wurtzite magnesium telluride (P6$_3$mc), gap: G0W0, wavelength: 589, thickness: 500; G₀W₀@r²SCAN; calculated band gap by G0W0 to which the spectrum is moved 4.14 eV [experiment: band gap 3.49 eV (β, wurtzite, direct)]